orthorhombic Bi2S3 (100) on a tetragonal BaSrTi2O6 (100) [perovskite (110)] substrate; r²SCAN+rVV10 with HSE06 band edges; conduction band offset ΔE_c (positive if lower in the substrate) -0.65 eV
cubic PbSe (100) on a cubic CdTe (100) substrate; r²SCAN+rVV10 with HSE06 band edges (remark: this method missed its lab check); conduction band offset ΔE_c (positive if lower in the substrate) -0.52 eV
orthorhombic CaNb2O4 (100) on a cubic PbS (100) substrate; r²SCAN+rVV10 with HSE06 band edges (remark: this method missed its lab check); conduction band offset ΔE_c (positive if lower in the substrate) 2.11 eV
monoclinic AlGa3N4 (010) [wurtzite (11-20)] on an orthorhombic Bi2SiO5 (100) substrate; r²SCAN+rVV10 with HSE06 band edges (remark: this method missed its lab check); conduction band offset ΔE_c (positive if lower in the substrate) 0.80 eV
Fm-3m PbTe(100) on C2/c Y2SiO5(10-1); r²SCAN+rVV10 with HSE06 band edges (remark: this method missed its lab check); conduction band offset ΔE_c (positive if lower in the substrate) -2.82 eV
orthorhombic TlI (010) on a trigonal CaZn2As2 (0001) substrate; r²SCAN+rVV10 with HSE06 band edges (remark: this method missed its lab check); conduction band offset ΔE_c (positive if lower in the substrate) -0.45 eV
hexagonal CaAgAs (0001) on a zircon-type CaCrO4 (100) substrate; r²SCAN+rVV10 with HSE06 band edges (remark: this method missed its lab check); conduction band offset ΔE_c (positive if lower in the substrate) 0.16 eV
P4/nmm BiOF(001) on I-4 Cu2ZnGeTe4(001); r²SCAN+rVV10 with HSE06 band edges (remark: this method missed its lab check); conduction band offset ΔE_c (positive if lower in the substrate) 0.87 eV
α-BiNbO4 (010) on an orthorhombic PbZrO3 (011) substrate; r²SCAN+rVV10 with HSE06 band edges (remark: this method missed its lab check); conduction band offset ΔE_c (positive if lower in the substrate) 0.00 eV
cubic SiGe (110) on a cubic AlP (110) substrate; HSE06 (remark: not checked against measurements); conduction band offset ΔE_c (positive if lower in the substrate) 0.26 eV
β-PbF2 (110) on an orthorhombic PbZrO3 (100) substrate; r²SCAN+rVV10 with HSE06 band edges; conduction band offset ΔE_c (positive if lower in the substrate) 0.26 eV
monoclinic BiScO3 (010) on a tetragonal InGaAs2 (112) [zincblende (110)] substrate; r²SCAN+rVV10 with HSE06 band edges (remark: this method missed its lab check); conduction band offset ΔE_c (positive if lower in the substrate) 0.67 eV
rhombohedral TlBiS2 (01-12) on a hexagonal ZnS (10-10) substrate; r²SCAN+rVV10 with HSE06 band edges (remark: this method missed its lab check); conduction band offset ΔE_c (positive if lower in the substrate) -2.11 eV
δ-ZnCl2 (010) on a cubic PbS (110) substrate; r²SCAN+rVV10 with HSE06 band edges (remark: this method missed its lab check); conduction band offset ΔE_c (positive if lower in the substrate) 2.66 eV
tetragonal K2PtCl4 (111) on a tetragonal BiOBr (001) substrate; r²SCAN+rVV10 with HSE06 band edges (remark: this method missed its lab check); conduction band offset ΔE_c (positive if lower in the substrate) 1.89 eV
tetragonal Si3Ge (112) [diamond structure (110)] on a cubic Bi2Sn2O7 (110) substrate; r²SCAN+rVV10 with HSE06 band edges; conduction band offset ΔE_c (positive if lower in the substrate) -0.25 eV
tetragonal BiOF (001) on a rhombohedral Bi2GeTe4 (0001) substrate; r²SCAN+rVV10 with HSE06 band edges (remark: this method missed its lab check); conduction band offset ΔE_c (positive if lower in the substrate) 1.73 eV
cubic PbSe (110) on a cubic GaP (110) substrate; r²SCAN+rVV10 with HSE06 band edges (remark: this method missed its lab check); conduction band offset ΔE_c (positive if lower in the substrate) -1.76 eV
tetragonal BiOF (001) on a tetragonal Ba2ZrO4 (001) substrate; r²SCAN+rVV10 with HSE06 band edges (remark: this method missed its lab check); conduction band offset ΔE_c (positive if lower in the substrate) -1.44 eV
I23 Bi12GeO20(100) on R-3c TeO3(01-12); r²SCAN+rVV10 with HSE06 band edges (remark: this method missed its lab check); conduction band offset ΔE_c (positive if lower in the substrate) 2.57 eV
cubic PbTe (100) on a cubic SiC2N4 (100) substrate; r²SCAN+rVV10 with HSE06 band edges (remark: this method missed its lab check); conduction band offset ΔE_c (positive if lower in the substrate) -3.12 eV
Cmcm TlI(001) on Fm-3m LaP(100); r²SCAN+rVV10 with HSE06 band edges (remark: this method missed its lab check); conduction band offset ΔE_c (positive if lower in the substrate) 0.93 eV
P42/mnm ZnSb2O6(101) on Cmcm TlI(010); r²SCAN+rVV10 with HSE06 band edges (remark: this method missed its lab check); conduction band offset ΔE_c (positive if lower in the substrate) -2.23 eV
cubic PbSe (111) on an orthorhombic Rb2Se3 (110) substrate; r²SCAN+rVV10 with HSE06 band edges (remark: this method missed its lab check); conduction band offset ΔE_c (positive if lower in the substrate) -0.61 eV
HfO2 (010) (Pbca) on a tetragonal BiOF (001) substrate; r²SCAN+rVV10 with HSE06 band edges (remark: this method missed its lab check); conduction band offset ΔE_c (positive if lower in the substrate) 1.34 eV
orthorhombic SnS (100) on a zinc-blende ZnTe (110) substrate; r²SCAN+rVV10 with HSE06 band edges (remark: this method missed its lab check); conduction band offset ΔE_c (positive if lower in the substrate) -0.32 eV
hexagonal ZnS (0001)A [4H polytype] on a rhombohedral GeSb2Te4 (0001) substrate; r²SCAN+rVV10 with HSE06 band edges (remark: this method missed its lab check); conduction band offset ΔE_c (positive if lower in the substrate) 1.38 eV
monoclinic YTaO4 (001) on a monoclinic Bi2O3 (010) substrate; r²SCAN+rVV10 with HSE06 band edges (remark: this method missed its lab check); conduction band offset ΔE_c (positive if lower in the substrate) 1.46 eV
cubic InSb (110) on an orthorhombic BiInO3 (100) substrate; r²SCAN+rVV10 with HSE06 band edges (remark: this method missed its lab check); conduction band offset ΔE_c (positive if lower in the substrate) -1.41 eV
tetragonal Nd2O2Te (103) on a β-PbF2 (110) substrate; r²SCAN+rVV10 with HSE06 band edges (remark: 4f levels left out; this method missed its lab check); conduction band offset ΔE_c (positive if lower in the substrate) 0.24 eV
sillenite Bi12GeO20 (110) on a cubic RbGeI3 (110) substrate; r²SCAN+rVV10 with HSE06 band edges (remark: this method missed its lab check); conduction band offset ΔE_c (positive if lower in the substrate) 0.76 eV
rhombohedral CuAlO2 (01-12) on a trigonal CaMg2Bi2 (0001) substrate; r²SCAN+rVV10 with HSE06 band edges (remark: this method missed its lab check); conduction band offset ΔE_c (positive if lower in the substrate) -0.11 eV